DFT results

With phonons at Γ and the response to a field (r²SCAN+rVV10), we obtain for cinnabar mercury(II) telluride (#152) (temperature: 300, bands: hse06, carriers: electrons, doping: 19) a static permittivity, as AMSET was given it of 32.7 and a polar phonon's effective energy of 9 meV.